Ca2Pd2Sn (space group C2/c) was studied in r2SCAN, where its field gradient Vzz (Ca) equals 2.12 ×10²¹ V/m², its field gradient's asymmetry (Ca) equals 0.80, its quadrupole coupling size (Ca) equals 2.09 MHz, its highest NQR line (Ca) equals 0.418 MHz, its field gradient Vzz (Pd) equals 11.7 ×10²¹ V/m² and its field gradient's asymmetry (Pd) equals 0.48.

AmGeF7 (space group P21) was studied in r2SCAN, where its field gradient Vzz (Ge) equals 0.75 ×10²¹ V/m², its field gradient's asymmetry (Ge) equals 0.85, its quadrupole coupling size (Ge) equals 3.54 MHz and its highest NQR line (Ge) equals 0.553 MHz.